First-principles data

GaIn3Sb4 in P-43m, cubic by DFT-PBE (remark: doubtful; without LO-TO splitting) -> top zone-centre optical mode 184 cm-1
MoWS4 in P-6m2, +2% biaxial strain in the (0001) plane by PET-MAD-S 1.6+D3(BJ) (machine-learned potential) (remark: without LO-TO splitting) -> top zone-centre optical mode 431 cm-1
GeHgMgO6Sn in R3, rhombohedral by SevenNet-l3i5 (machine-learned potential) (remark: without LO-TO splitting) -> top zone-centre optical mode 612 cm-1
MnFeNi6 in P4/mmm by SevenNet-0 (machine-learned potential) (remark: without LO-TO splitting) -> top zone-centre optical mode 290 cm-1